Computed values

| formula | system | functional | remark | angle of emergence of the backscattered Ar from the normal [degrees] | scattering angle θ of reflected argon (from the direction of incidence) [degrees] |
|---|---|---|---|---|---|
| restructured amorphous Si3N4 with fluorine and NH | one impact of a neutral 25 eV Ar atom, incident along the normal, on a line that passes 0.33 Å from H 1.0 Å below the top and 0.78 Å from N 1.8 Å below the top, slab at 0 K | r2SCAN molecular dynamics | not checked against measurements; one trajectory, not a mean; a learned potential made the glass | 4 | 176 |